DFT results

Compound, Space group, Case, Theory, Calculated Eg [eV]
monoclinic Pt2SnSr2(010) slab, "C2/c, monoclinic", 8.9 Å film, r2SCAN+SOC, 0.00
rock-salt STm(001) slab, -, 5.5 Å film, PBEsol+SOC, 0.00
TiNbCAs, P-3m1, "(11-20) surface, 8.1 Å film", r2SCAN, 0.00
Pd3CuZn, Cmcm, -, HSE12s, 0.00
trigonal InO8ScW2, "P-3m1, trigonal", -, HSE06, 4.75
orthorhombic CdSb2Sr2, "Cmc2_1, orthorhombic", -, GLLB-SC, 1.36
tetragonal Ta2VW3, "P4/mmm, tetragonal", -, HSE12s, 0.00
ScAgTe2, P2/m, -, rev-vdW-DF2, 0.30
monoclinic CGe, "P2/m, monoclinic", -, HISS, 0.62
tetragonal Ag2Nb3(110) slab, "I4/mmm, tetragonal", 4.7 Å film, HISS, 0.00
NbPTa2, -, "slab cut parallel to the (010) plane, about 14 Å thick (on the ordered crystal's own axes), with Mo for the outermost Nb", HSE06, 0.00
orthorhombic CrInS3, "Cmc2_1, orthorhombic", "atomically thin sheet, 2 layers", r2SCAN, 1.35
tetragonal Pt3RuY4(110) slab, "P4/mmm, tetragonal", 4.8 Å film, optPBE-vdW, 0.00
monoclinic Bi2F8Zn, "C2/m, monoclinic", -, WC, 4.62
Li2TeF6, P-31m, -, HSEsol, 5.39
monoclinic Ag2CdGeSeTe3(010) slab, "Cm, monoclinic", 13.3 Å film, HSEsol, 1.06